Computed values

DD-RSH-CAM run on α-diarsenic triselenide, Re replacing As, on the 4e site with 3 Se neighbours at a mean 2.43 Å finished: nearest-neighbour Re–Se distance, charge state +2 = 2.29 Å, Re dopant offset from the lattice site at q = +2 = 0.56 Å, nearest-neighbour Re–Se distance, charge state +1 = 2.38 Å, Re dopant offset from the lattice site at q = +1 = 0.55 Å, nearest-neighbour Re–Se distance, charge state 0 = 2.45 Å, Re dopant offset from the lattice site at q = 0 = 0.72 Å